compound	case	theory	remark	isotropic hyperfine coupling constant of ¹⁷⁷Hf [MHz]	¹⁷⁷Hf anisotropic hyperfine parameter b (A∥ = a + 2b) [MHz]
baddeleyite-type HfO2	vanadium substituting for hafnium, charge 0, spin 1/2, about C1 symmetry, nucleus: Hf with 7 O at 2.03 to 2.26 Å, 3.19 Å from the atom with the most spin	r2SCAN on HSE06 geometries	hardly checked against measurements for such a metal; the isotropic part lacks core polarization	9.15	0.36